Computed values

Mn₃Fe in No. 164 | PBE | magnetic moment 0.00 Bohr magnetons per atom
CsAg₂H₃ in No. 189 | r2SCAN | mean atomic volume 21.0 Å^3/atom
GaCrVF₆ in No. 146 | r2SCAN+U | ρ 3.76 g/cm^3 | E_hull (compound itself excluded from the hull) 105 meV per atom
CsRbHgCl₄ in No. 40 | an optimally tuned hybrid with spin-orbit coupling | calculated band gap 6.35 eV